First-principles data

1. orthorhombic RbMg3ZnPAs2 (Pmm2, no. 25): r2SCAN (remark: doubtful) orientationally averaged effective hole mass (harmonic average) 0.569 m_e
2. monoclinic YScAl2N4 (C2/m, no. 12): r2SCAN orientationally averaged effective hole mass (harmonic average) 0.476 m_e
3. Mg3ZnSe2Te2 (C2): LDA+U orientationally averaged effective hole mass (harmonic average) 0.436 m_e
4. monoclinic LiCu2VSe2S2 (P2, no. 3): r2SCAN (remark: doubtful) orientationally averaged effective hole mass (harmonic average) 0.784 m_e
5. rhombohedral cadmium metastannate (R3c, no. 161): r2SCAN orientationally averaged effective hole mass (harmonic average) 2.173 m_e
6. cubic CdHe2HfF6 (Fm-3m, no. 225): HSE06 (remark: doubtful) orientationally averaged effective hole mass (harmonic average) 0.953 m_e
7. tetragonal K2H2S (I4/mmm, no. 139): r2SCAN orientationally averaged effective hole mass (harmonic average) 2.508 m_e
8. trigonal RbHgGaF6 (P312, no. 149): PBEsol (remark: doubtful) orientationally averaged effective hole mass (harmonic average) 5.964 m_e
9. PbZn3Se2Te2 (Pm): PBEsol (remark: doubtful) orientationally averaged effective hole mass (harmonic average) 0.493 m_e
10. rhombohedral MgZn4Se3Te2 (R3m, no. 160): PBEsol orientationally averaged effective hole mass (harmonic average) 0.306 m_e
11. monoclinic Ga2Sb2Te5Se (Cm, no. 8): LDA orientationally averaged effective hole mass (harmonic average) 0.492 m_e
12. monoclinic HfZrTiSeS5 (Cm, no. 8): rVV10 orientationally averaged effective hole mass (harmonic average) 0.298 m_e, maximum zone-centre vibrational frequency of the computational cell 329.8 1/cm
13. rhombohedral BaMgTl2Cl6 (R-3, no. 148): r2SCAN+rVV10+SOC orientationally averaged effective hole mass (harmonic average) 2.253 m_e
14. tetragonal Rb5AgSOTe (P4mm, no. 99): mBEEF (remark: doubtful) orientationally averaged effective hole mass (harmonic average) 2.934 m_e
15. monoclinic Li2ZnIn2Se4S (Cm, no. 8): LMBJ orientationally averaged effective hole mass (harmonic average) 0.625 m_e
16. tetragonal MgAu2SiSe4 (I-42m, no. 121): r2SCAN (remark: doubtful: the gap is so narrow that the bands may be inverted) orientationally averaged effective hole mass (harmonic average) 0.130 m_e